Calculated properties

CrVO4-type vanadium(III) phosphate [Cmcm]
functional: spin-polarised G0W0 from HSE06
onset of empty d states above E_C in HSE06-based G0W0: 0.00 eV

Bi2NiO6 [P42/mnm]
functional: spin-polarised G0W0 from HSE06
onset of empty d states above E_C in HSE06-based G0W0: 4.81 eV

Cs2Cu3NiF10 [P-1]
functional: spin-polarised G0W0 from HSE06
onset of empty d states above E_C in HSE06-based G0W0: 0.00 eV

Mg4VO5 [R-3m], start: HSE06
functional: spin-polarised G0W0 from HSE06
onset of empty d states above E_C in HSE06-based G0W0: 1.15 eV

VP2O7 [P21]
functional: spin-polarised G0W0 from HSE06
onset of empty d states above E_C in HSE06-based G0W0: 0.00 eV

CuVF6 [P-1]
functional: spin-polarised G0W0 from HSE06
onset of empty d states above E_C in HSE06-based G0W0: 0.00 eV

FeAlCrO4 [Imma]
functional: spin-polarised G0W0 from HSE06
onset of empty d states above E_C in HSE06-based G0W0: 0.00 eV

copper chromite (CuCr2O4) [I41/amd]
functional: spin-polarised G0W0 from HSE06
onset of empty d states above E_C in HSE06-based G0W0: 0.00 eV

TaMoO5 [C2/c]
functional: spin-polarised G0W0 from HSE06
onset of empty d states above E_C in HSE06-based G0W0: 0.00 eV

MgV2O5 [Cmcm]
functional: spin-polarised G0W0 from HSE06
onset of empty d states above E_C in HSE06-based G0W0: 0.00 eV

MgFe2Cr3O8 [R3m]
functional: spin-polarised G0W0 from HSE06
onset of empty d states above E_C in HSE06-based G0W0: 0.00 eV

V4O7F5 [P1]
functional: spin-polarised G0W0 from HSE06
onset of empty d states above E_C in HSE06-based G0W0: 0.00 eV

Ge2MoO6 [C2/c]
functional: spin-polarised G0W0 from HSE06
onset of empty d states above E_C in HSE06-based G0W0: 0.00 eV

wolframite-type manganese molybdate
functional: spin-polarised G0W0 from HSE06
onset of empty d states above E_C in HSE06-based G0W0: 0.00 eV

BaNi4O8 [R-3m]
functional: spin-polarised G0W0 from HSE06
onset of empty d states above E_C in HSE06-based G0W0: 0.00 eV

Li2VF5 [C2/c]
functional: spin-polarised G0W0 from HSE06
onset of empty d states above E_C in HSE06-based G0W0: 0.00 eV

Ba3Fe2O6 [I4/mmm]
functional: spin-polarised G0W0 from HSE06
onset of empty d states above E_C in HSE06-based G0W0: 0.00 eV

TiV2O4 [Fd-3m]
functional: spin-polarised G0W0 from HSE06
onset of empty d states above E_C in HSE06-based G0W0: 0.00 eV

MgMnTi2O6 [R3]
functional: spin-polarised G0W0 from HSE06
onset of empty d states above E_C in HSE06-based G0W0: 0.00 eV

SrVO3 [P4/mbm]
functional: spin-polarised G0W0 from HSE06
onset of empty d states above E_C in HSE06-based G0W0: 0.00 eV

nickel metasilicate (NiSiO3) [C2/c]
functional: spin-polarised G0W0 from HSE06
onset of empty d states above E_C in HSE06-based G0W0: 0.00 eV

CdNi2O4 [I41/amd]
functional: spin-polarised G0W0 from HSE06
onset of empty d states above E_C in HSE06-based G0W0: 0.00 eV

post-perovskite iron(III) oxide [Cmcm]
functional: spin-polarised G0W0 from HSE06
onset of empty d states above E_C in HSE06-based G0W0: 0.00 eV

Fe9O10 [P-1], start: HSE06
functional: spin-polarised G0W0 from HSE06
onset of empty d states above E_C in HSE06-based G0W0: 0.00 eV

NiGaO3 [P-1]
functional: spin-polarised G0W0 from HSE06
onset of empty d states above E_C in HSE06-based G0W0: 0.00 eV

gamma-trititanium pentoxide
functional: spin-polarised G0W0 from HSE06
onset of empty d states above E_C in HSE06-based G0W0: 0.00 eV

double perovskite Ba2NiMoO6 [Fm-3m]
functional: spin-polarised G0W0 from HSE06
onset of empty d states above E_C in HSE06-based G0W0: 0.00 eV

MgFeTi4O10 [Amm2]
functional: spin-polarised G0W0 from HSE06
onset of empty d states above E_C in HSE06-based G0W0: 0.00 eV

CuVAs2S6 [P1]
functional: spin-polarised G0W0 from HSE06
onset of empty d states above E_C in HSE06-based G0W0: 0.00 eV